* Si–H cleavage reaction of Si(OH)3-H with OH⁻ in water, plus 3 explicit H2O, etchant conc. 1 M, proceeding associatively on a path other than the lowest found: PBE0-D3(BJ)/SMD//B3LYP-D4 (remark: this method missed its lab check) ΔG‡(25 °C, largest rise from reactants or any earlier minimum) 51.9 kJ/mol
* the aqueous cleavage of the Si-H bond of Si(GeH3)(SiH3)2-H (a cluster model of SiGe) by OH⁻, 3 further explicit waters, etchant at 1 mol/L, associative path: ωB97M-V/C-PCM//B3LYP-D4 (remark: this method missed its lab check) ΔG‡(25 °C, largest rise from reactants or any earlier minimum) 70.1 kJ/mol, log10(k_Eyring/s⁻¹) per bond at 25 °C with 1 mol/L etchant 0.5